First-principles data

amorphous InGaZnO4 generated with a cooling rate of 3 K/ps, O atom (of a hydroxyl; neighbours Zn at 2.02 Å (which has 4 O), Ga at 2.16 Å (5 O), In at 2.32 Å (6 O); H at 0.991 Å; 0.99 Å from the defect) at interstitial H (charge +1; as a hydroxyl; nearest metals Zn at 2.4 Å, Zn at 2.5 Å, In at 2.6 Å, Ga at 2.9 Å and In at 3.0 Å), spectral broadening 1 eV, measured ZnO peak used as the energy calibration standard
functional: r2SCAN with a full core hole
remark: not checked against measurements; a learned potential made the glass; includes a lasting rearrangement of the glass
absolute height of the 1st of 2 peaks in the oxygen K-edge absorption spectrum: 1.12 Mb
absolute height of the 2nd of 2 peaks in the oxygen K-edge absorption spectrum: 1.58 Mb